formula & space group & functional & result \\
\hline
NaKS$_{2}$ & P$\bar{6}$2m, #189 & DD-r2SCANH & computed electronic band gap 3.60 eV \\
OsY$_{2}$(0 0 1) & I4/mmm, #139 & r2SCAN+rVV10 & surface formation energy 0.82 J/m^2 \\